DFT results

Task: estimate the hybrid DFT (HSE06) result for Ni on B's site in BN (F-43m) (neutral, 3 unpaired electrons) (remark: its small supercell probably lowers the symmetry; from a small supercell, whose images affect the defect strongly).
Answer: nickel–nitrogen distance for the 4 closest nitrogen neighbors 1.77 angstrom and Ni–N stretching force constant for the 4 nearest N neighbors 20.9 eV/Å²

Q: What does hybrid DFT (HSE06) give for a Ni interstitial defect in AlN (aluminium nitride) (charge state +2, 2 unpaired electrons)?
A: The nickel–nitrogen distance for the 3 closest nitrogen neighbors is 2.04 angstrom, the Ni–N stretching force constant for the 3 nearest N neighbors is 5.9 eV/Å², the nickel–aluminum distance for the 3 closest aluminum neighbors is 2.21 angstrom, the Ni–Al stretching force constant for the 3 nearest Al neighbors is 10.5 eV/Å², the interatomic distance r between Ni and its 4th–6th closest N atoms is 2.24 angstrom and the bond-stretching force constant k between Ni and its 4th through 6th closest N atoms is 0.6 eV/Å².